DFT results

DFT-PBE gives orthorhombic BaPtS [Pnma, orthorhombic] a formation energy of -1.24 eV/atom.

DFT-PBE predicts that Mg5Ir2Pt [I41/amd] (compare: mixture) has a volume in PBE of 16.30 Å³ per atom and a formation energy in PBE of -0.429 eV per atom.

PBE0 gives CsAuBr3 perovskite [I4/mmm] a net magnetic moment of 0.00 μB/atom.

DFT-PBE predicts that CaAu2In [Cmcm] (no spin) has a density of 9.80 g/cm³, a cohesive energy of 3.18 eV/atom and a states at Fermi level of 0.53 per eV per atom.